{"compound": "NH2-functionalized (101) face of α-cristobalite SiO2 (4.9 groups/nm²)", "system": "band of the twist of NH2 bonded to Hf and Si (mixed with the wag of NH2 bonded to Hf and Si; the lower in wavenumber of 2 such; one mode per cell) at the reacting site after the step N-H* + HfCl4 → N-HfCl3* + HCl, 1.6 nm² cell", "method": "HSE06-D3(BJ)", "remark": "such values missed their lab check in r2SCAN+rVV10; one of several forms of this termination; the product may have lower forms", "harm. freq. [cm^-1]": 991}
{"compound": "diamond cubic Si", "space_group": "Fd-3m, No. 227", "system": "C(i)–Sb(Si) center, charge +1, Cs symmetry, local vibrational mode: the 2nd highest of 3, mainly a stretch of Si-C", "method": "PBEsol at r2SCAN's lattice", "harmonic vibrational frequency (64-site supercell, single k-point) [cm^-1]": 909}